First-principles data

fully H-covered Si(110) (one terminal H per top Si), surface Si atom (bonded to H and 3 Si; level with the surface's top heavy atom; one of 12 alike)
functional: r2SCAN+rVV10
d(Si–H): 1.49 Å
d_min(Si–Si): 2.34 Å
longest Si–Si bond: 2.35 Å